Simulation summary

## MgO in Fm-3m, Cd on Mg's site, charge +1, spin 1/2, about D2h symmetry, nucleus: Mg with 6 O at 2.05 to 2.12 Å, 2.12 Å from the atom with the most spin, mean of 2 alike
DFT-HSE06 results
remark: the isotropic part lacks core polarization
²⁵Mg isotropic hyperfine coupling constant: 0.91 MHz
axial component b of the ²⁵Mg hyperfine tensor (A$_{∥}$ = A$_{iso}$ + 2b): -0.40 MHz